When TaNb3AsN3 (Pmm2) is calculated with DFT-LDA (remark: doubtful: it includes the strain energy of another functional's geometry), the formation energy is -1.09 eV/atom.
We ran r²SCAN on Sr2OTe (P4/nmm) (remark: doubtful: two programs disagree under PBEsol) and found that its formation energy is -2.52 eV/atom.
We ran PET-OMat-S (machine-learned potential) on Rb2K2CdBi2 (R-3m) and found that its formation energy is -0.35 eV/atom.
When Au7Co (Fm-3m) is calculated with optB86b-vdW (remark: not the ground state), the formation energy is 0.13 eV/atom.